Calculated properties

[r2SCAN] AlAs3GaIn (space group Imm2), (010) surface plane, 10.4 Å film: electron affinity = 4.15 eV
[HSE06@PBE] InAlSb2 (space group R3m), (11-20) surface, 9.0 Å film: electron affinity = 3.73 eV
[r2SCAN] alpha-cristobalite-like CO2 (space group P41212), (100) surface plane, 6.0 Å film: electron affinity = 3.53 eV
[r2SCAN] wurtzite ClLi, (10-10) surface plane, 13.6 Å film: electron affinity = 1.37 eV
[rev-vdW-DF2] ZrSSe (space group P3m1), sheet, 1 layer (remark: doubtful): electron affinity = 5.32 eV
[r2SCAN] GeTeZr (space group P4/nmm), (100) surface plane, 7.7 Å film: electron affinity = 4.37 eV
[PBE] Mo3S4Se2, Te substituting for S (site 4 of 4) in a sheet, 1 in 12 (remark: doubtful): electron affinity = 3.89 eV
[HSE06@PBE] Mg2O4Sn (space group Pbam), (100) surface plane, 7.8 Å film: electron affinity = 4.49 eV
[PBEsol] HfO4Ti (space group P21), (001) surface plane, 5.1 Å film: electron affinity = 1.81 eV
[LDA] BiGeSbSe4 (space group R3m), sheet, 1 layer (remark: doubtful): electron affinity = 5.77 eV
[r²SCAN+rVV10] Bi4S3Se3, sheet: electron affinity = 4.29 eV
[PBE] ClCs6IO2 (space group P-6m2), (11-20) surface plane, 12.2 Å film: electron affinity = 1.16 eV
[PBEsol] Ge3C (space group P63mc), (11-20) surface, 7.3 Å film: electron affinity = 4.09 eV
[LDA] N2ScY, (110) film, about 10 Å thick ({100} on the underlying cubic axes), with In for the outermost Y: electron affinity = 4.27 eV
[PBE] AlAs3BGa (space group P3m1), (11-20) surface plane, 9.6 Å film: electron affinity = 4.32 eV
[PBE+rVV10L+U] Cl3Cr, sheet: electron affinity = 4.63 eV